First-principles data

Q: What does LDA give for CrFe₃Te₄ [P4̄3m] ((001)-plane biaxial strain: -3%)?
A: The computed band gap E_g is 0.0 eV.